Cs₃GaWO₆ (Cmc2₁); DFT (r2SCAN); optical dielectric constant 2.81; lowest Γ-point optical vibrational wavenumber 18 1/cm; maximum phonon frequency ω_max at Γ (with NAC) 940 1/cm